DFT-r2SCAN gives the (100) surface of CaNiCN [P4/nmm] (10.3 Å film) a density of states within about 0.2 eV of the Fermi energy of 0.419 states/eV per atom.
DFT-r2SCAN gives the (0 1 0) surface plane of Ti3B4 (titanium boride) [Immm, No. 71] (thickness t = 6.5 Å) a surface formation energy of 3.82 J/m2.
DFT-r2SCAN predicts that V2RhC (vanadium rhodium carbide) [R3m, No. 160] has a theoretical electronic band gap of 0.00 eV.
SCAN+rVV10 gives a (001) film of Cr-Ir compound CrIr2 (~8 Å thick ({0001} of the parent hexagonal lattice)) a work function of 5.42 eV.
DFT-r2SCAN predicts that the (1 0 0) surface plane of La-Ir-Ga compound La5IrGa2 [Pbam, No. 55] (thickness t = 15.8 Å) has a work function of 2.43 eV.
r2SCAN+rVV10 predicts that MgLaPd2Al [P4/nmm] has an E_form of -0.76 eV atom⁻¹.
DFT-HSE06 gives the (0 1 0) surface plane of KNaTl2O2 (potassium sodium thallium oxide) [Cm, No. 8] (thickness t = 7.1 Å) a theoretical minimum vertical band gap of 2.199 eV.
SCAN+rVV10 gives a sheet of SnGeSb4Te8 [Pm, No. 6] (1 ML) (remark: doubtful) an EA of 5.07 eV.
MS0 predicts that the (1 0 1) surface plane of Ir-Rh compound Ir2Rh [I4/mmm, No. 139] (thickness t = 10.5 Å) has a density of states within about 0.2 eV of the Fermi energy of 1.155 states/eV per atom.
DFT-PBEsol gives La2LuNbO7 (lanthanum lutetium niobium oxide) [Ama2, No. 40] a direction-averaged hole mass mh (harmonic mean) of 1.516 m_e.
DFT-PBEsol gives Bi substituting for Se in AgInSe2 [R-3m] (1 in 26) a substitution energy E_sub of 1.34 eV.
DFT-r2SCAN predicts that the (0 0 1) surface plane of Ti-Ta-Mo compound Ti3TaMo8 [Immm, No. 71] (thickness t = 14.3 Å) has a density of states within about 0.2 eV of the Fermi energy of 0.940 states/eV per atom.
PET-OMat-S (machine-learned potential) gives the Ga2Al3P3Sb2(0 1 0) surface [Imm2, No. 44] (thickness t = 10.1 Å) a surface formation energy of 0.71 J/m2.
r2SCAN+rVV10+SOC predicts that the Zr4Sn2CN(11-20) surface [P-3m1, No. 164] (thickness t = 8.3 Å) has a density of states within about 0.2 eV of the Fermi energy of 0.457 states/eV per atom.
DFT-HSE06 gives a neutral Au-on-Se antisite (next to 3 Au, 2 Ba and 1 Sc) in BaScAuSe3 [P21/m] (24-atom cell) a theoretical widest band gap in the vicinity of the Fermi level of 0.456 eV and a theoretical gap between the highest occupied and lowest unoccupied levels of 0.000 eV.
DFT-r2SCAN gives Sb substituting for Rh in Nb3Rh [Pm-3n] (1 in 8) a substitution energy E_sub of 0.42 eV.
DFT-r2SCAN predicts that the neutral S_i defect in MgTl2SnS4 (magnesium thallium tin sulfide) [I-42m, No. 121] (supercell of 32 atoms) has a maximum host-atom displacement Δr_max of 0.605 angstrom.
mBEEF predicts that the (100) surface of TlFeS2 [C2/m] (5.0 Å film) (remark: doubtful: it includes the strain energy of another functional's geometry) has a surface formation energy of -0.04 J/m2.
optPBE-vdW gives a sheet of Ge2SeTe [P21/m, No. 11] (1 ML) an EA of 3.79 eV.
BLYP predicts that the (010) surface of brookite TiO2 [Pbca] (13.8 Å film) has an IP of 7.45 eV. Measurements on TiO2 (phase not stated) find an ionisation energy of 7.3 eV.
r2SCAN+D3(BJ) gives In2AlGa3Te5Se [Cm, No. 8] a mean atomic volume of 31.5 A^3/atom.
DFT-PBEsol gives the Ag_Cd defect (site 2 of 2) in Cd2AlBiO6 (cadmium aluminum bismuth oxide) [R3, No. 146] (1 out of 8) a theoretical gap between the highest occupied and lowest unoccupied levels of 0.000 eV.
vdW-DF2 predicts that the (1 0 0) surface plane of Ca-Sc-Cu compound Ca2ScCu9 [C2/m, No. 12] (thickness t = 12.2 Å) (remark: doubtful: it includes the strain energy of another functional's geometry) has a surface formation energy of 0.60 J/m2.
DFT-PBEsol predicts that the (11-20) surface plane of La-Rh-Co compound La6RhCo2 [P-31m, No. 162] (thickness t = 13.9 Å) has a theoretical electronic band gap of 0.00 eV.
HSEsol gives Rh substituting for Ni in TiCoNiCu [F-43m] (1 in 8) a density of states within about 0.4 eV of the Fermi energy of 0.220 states/eV per atom.
DFT-HSE06 predicts that the (1 0 0) surface plane of Ti-Mo-Bi compound Ti4MoBi [C2/m, No. 12] (thickness t = 14.3 Å) has a theoretical electronic band gap of 0.00 eV.
DFT-r2SCAN gives the (10-10) surface plane of Ti-Co compound Ti5Co7 [P-3m1, No. 164] (thickness t = 4.1 Å) (remark: doubtful) a magnetic moment per atom of 0.41 Bohr magnetons per atom.
HISS predicts that the neutral V_Te defect (site 1 of 4) in a sheet of rhenium ditelluride (supercell of 36 atoms) (remark: doubtful) has an IP of 4.89 eV.
DFT-r2SCAN predicts that the (0 0 1) surface plane of La2CrO6 (lanthanum chromium oxide) [C2/c, No. 15] (thickness t = 8.0 Å) has an EA of 2.91 eV.
DFT-r2SCAN predicts that the Mg-Sc-Hf compound MgSc2Hf [P4/mmm, No. 123] has a lattice constant a of 3.246 angstrom, a length of lattice vector c of 8.888 angstrom, a crystal density of 5.189 g/cm^3, a mean NN distance of 3.174 angstrom and a shortest interatomic distance of 3.154 angstrom.
DFT-r2SCAN predicts that the Mg-V-Rh compound Mg5VRh6 [Cmmm, No. 65] has a lattice constant a of 4.327 angstrom, a lattice parameter b of 12.96 angstrom, a length of lattice vector c of 6.182 angstrom, a crystal density of 7.563 g/cm^3, a mean NN distance of 2.604 angstrom and a shortest interatomic distance of 2.553 angstrom.
HISS predicts that the (0 1 0) surface plane of Y2ScN3 (yttrium scandium nitride) [Immm, No. 71] (thickness t = 7.1 Å) has a theoretical electronic band gap of 1.78 eV.